Q: What does harmonic transition-state theory on rev-vdW-DF2 give for *CH3N(CH2)CH2CH2N → *CH2N(CH2)CH2CH2N + *H on Ni2Al3(10-11) (Al-terminated) (remark: this method missed its lab check on barriers)?
A: The log10 of the forward rate constant in s⁻¹ at 200 °C is -2.8, the log10 of the forward rate constant in s⁻¹ at 300 °C is -0.1, the log10 of the forward rate constant in s⁻¹ at 400 °C is 1.9 and the 300 °C reverse rate constant per site at unit coverages, log10(k/s⁻¹) is -2.7.

Q: What does harmonic transition-state theory on rev-vdW-DF2 give for the dissociation of adsorbed N2H4 into 2 adsorbed NH2 on Ru(10-15) with 5.9 preadsorbed C2H5 per nm² (slab area 1.35 × 10⁻¹⁴ cm² per cell) (remark: this method missed its lab check on clean surfaces' barriers; the layer has a lower arrangement that the search missed; the layer rearranges into a higher form than its reference, and a lower one may exist; the search may have missed a lower arrangement of the layer)?
A: The log10 of the forward rate constant in s⁻¹ at 200 °C is 5.9, the log10 of the forward rate constant in s⁻¹ at 300 °C is 7.1, the log10 of the forward rate constant in s⁻¹ at 400 °C is 7.9 and the 300 °C reverse rate constant per site at unit coverages, log10(k/s⁻¹) is -11.9.

Task: estimate the harmonic transition-state theory on rev-vdW-DF2 result for the reaction HfH(NH2)CpCl2* → HfH(NH2)Cl2* + (Cp)* on Hf/N-terminated HfN(100) (remark: this method missed its lab check on barriers).
Answer: log10 of the forward rate constant in s⁻¹ at 200 °C 4.3, log10 of the forward rate constant in s⁻¹ at 300 °C 5.8, log10 of the forward rate constant in s⁻¹ at 400 °C 6.8 and 300 °C reverse rate constant per site at unit coverages, log10(k/s⁻¹) 1.9

Task: estimate the harmonic transition-state theory on r²SCAN+rVV10//rev-vdW-DF2 result for the reaction Ir(EtCp)(chd)* → Ir(cyclo[C(CHCH3)CHCHCHCH])(chd)* + H* on Ir(211) (chd: 1,3-cyclohexadiene) (remark: the same calculation in rev-vdW-DF2 missed its lab check on barriers; an adsorbate's ring lies on the surface, and has nearly left its metal; the saddle is mainly another motion than the bond's breaking).
Answer: log10 of the forward rate constant in s⁻¹ at 200 °C 9.9, log10 of the forward rate constant in s⁻¹ at 300 °C 10.3, log10 of the forward rate constant in s⁻¹ at 400 °C 10.6 and 300 °C reverse rate constant per site at unit coverages, log10(k/s⁻¹) -2.1

Task: estimate the harmonic transition-state theory on rev-vdW-DF2 result for the reaction Rh(acac)(cod)* → Rh(acac)* + cod* on Rh(211) precovered with 5.6 CH3 per nm² (1.78 nm² cell, acac: acetylacetonate, cod: 1,5-cyclooctadiene) (remark: this method missed its lab check on clean surfaces' barriers; the layer rearranges into a higher form than its reference, and a lower one may exist; a lower path may have been missed; DFT didn't follow the whole path; may be too fast, as any rise to the separated fragments isn't counted).
Answer: log10 of the forward rate constant in s⁻¹ at 200 °C -19.4, log10 of the forward rate constant in s⁻¹ at 300 °C -13.8, log10 of the forward rate constant in s⁻¹ at 400 °C -9.9 and log10 of the probability of reaction per impinging gas molecule at 300 °C, provided the layer does not block it -25.0

Q: What does harmonic transition-state theory on rev-vdW-DF2 give for the surface reaction CH3CC* → CH2CC* + H* over θ-CuAl2(101) (Al/Cu termination) (remark: this method missed its lab check on barriers)?
A: The log10 of the forward rate constant in s⁻¹ at 200 °C is 1.4, the log10 of the forward rate constant in s⁻¹ at 300 °C is 3.3, the log10 of the forward rate constant in s⁻¹ at 400 °C is 4.7 and the 300 °C reverse rate constant per site at unit coverages, log10(k/s⁻¹) is 4.1.

Task: estimate the harmonic transition-state theory on optB88-vdW//rev-vdW-DF2 result for *CH3CH(CH3)OH → *CH3CH(CH3)O + *H on CH2CHCH2*-precovered Mo(110), 2.7 CH2CHCH2* nm⁻² (slab area 1.12 × 10⁻¹⁴ cm² per cell) (remark: the same calculation in rev-vdW-DF2 missed its lab check on clean surfaces' barriers; the barrier may be too high, as the path starts above the reactants' lowest state; may be too fast, as any rise to the separated fragments isn't counted).
Answer: log10 of the forward rate constant in s⁻¹ at 200 °C 9.5, log10 of the forward rate constant in s⁻¹ at 300 °C 10.1 and log10 of the forward rate constant in s⁻¹ at 400 °C 10.6

Task: estimate the harmonic transition-state theory on rev-vdW-DF2 result for adsorbed SiCl4 → adsorbed SiCl3 + adsorbed Cl on Ni/Si-terminated NiSi(111) bearing 0.6 iPr-dad ligands per nm² (1.54 nm² cell, iPr-dad: 1,4-diisopropyl-1,4-diazabutadiene) (remark: this method missed its lab check on clean surfaces' barriers; the saddle is mainly another motion than the bond's breaking; may be too fast, as any rise to the separated fragments isn't counted).
Answer: log10 of the forward rate constant in s⁻¹ at 200 °C 8.5, log10 of the forward rate constant in s⁻¹ at 300 °C 9.2, log10 of the forward rate constant in s⁻¹ at 400 °C 9.6 and log10 of the probability of reaction per impinging gas molecule at 300 °C, provided the layer does not block it -2.5

Q: What does harmonic transition-state theory on optB88-vdW//rev-vdW-DF2 give for the reaction Co(iPr-amd)2* → Co(CH3CH(CH3)NC(CH2)NCH(CH3)CH3)(iPr-amd)* + H* on Co/Si-terminated CoSi2(110) (iPr-amd: N,N'-diisopropylacetamidinate) (remark: the same calculation in rev-vdW-DF2 missed its lab check on barriers; the barrier may be far too high, as the path may not begin at the reactant's lowest pose)?
A: The log10 of the forward rate constant in s⁻¹ at 200 °C is 6.9, the log10 of the forward rate constant in s⁻¹ at 300 °C is 7.8, the log10 of the forward rate constant in s⁻¹ at 400 °C is 8.4, the 300 °C reverse rate constant per site at unit coverages, log10(k/s⁻¹) is 5.5 and the log10 of the reaction probability per gas-surface collision at 300 °C is 0.0.

Task: estimate the harmonic transition-state theory on optB88-vdW//rev-vdW-DF2 result for the reaction AlH3(N(CH3)3)* → AlH2(N(CH3)3)* + H* on Al-terminated γ-TiAl(110) precovered with 3.7 N(CH3)2 per nm² (slab area 1.37 × 10⁻¹⁴ cm² per cell) (remark: the same calculation in rev-vdW-DF2 missed its lab check on clean surfaces' barriers; the layer rearranges into a higher form than its reference, and a lower one may exist; an adsorbed state may be short-lived; may be too fast, as any rise to the separated fragments isn't counted).
Answer: log10 of the forward rate constant in s⁻¹ at 200 °C 12.9, log10 of the forward rate constant in s⁻¹ at 300 °C 12.9 and log10 of the forward rate constant in s⁻¹ at 400 °C 13.0

Task: estimate the harmonic transition-state theory on optB88-vdW//rev-vdW-DF2 result for the reaction COH* → CO* + H* on Al/Ru-terminated RuAl(110) (remark: the same calculation in rev-vdW-DF2 missed its lab check on barriers).
Answer: log10 of the forward rate constant in s⁻¹ at 200 °C 5.4, log10 of the forward rate constant in s⁻¹ at 300 °C 6.8, log10 of the forward rate constant in s⁻¹ at 400 °C 7.7 and 300 °C reverse rate constant per site at unit coverages, log10(k/s⁻¹) -4.7

Q: What does harmonic transition-state theory on r²SCAN+rVV10//rev-vdW-DF2 give for H loss from cyclo[CH2CH2CH2CH2CH]* to the surface, giving cyclo[CH2CH2CH2CHCH]* + H*, on Cu(111) (remark: the same calculation in rev-vdW-DF2 missed its lab check on barriers)?
A: The log10 of the forward rate constant in s⁻¹ at 200 °C is 9.4, the log10 of the forward rate constant in s⁻¹ at 300 °C is 10.0, the log10 of the forward rate constant in s⁻¹ at 400 °C is 10.5 and the 300 °C reverse rate constant per site at unit coverages, log10(k/s⁻¹) is 6.4.

Task: estimate the harmonic transition-state theory on rev-vdW-DF2 result for the reaction Ti(CH3CH(CH2)O)(CH3CH(CH3)O)* → Ti(CH3CH(CH3)O)* + CH3CH(CH2)O* on Si/Ti-terminated Ti5Si3(0001) (remark: this method missed its lab check on barriers; the program warned about an electronic state).
Answer: log10 of the forward rate constant in s⁻¹ at 200 °C -3.7, log10 of the forward rate constant in s⁻¹ at 300 °C -0.7, log10 of the forward rate constant in s⁻¹ at 400 °C 1.4 and 300 °C reverse rate constant per site at unit coverages, log10(k/s⁻¹) 3.2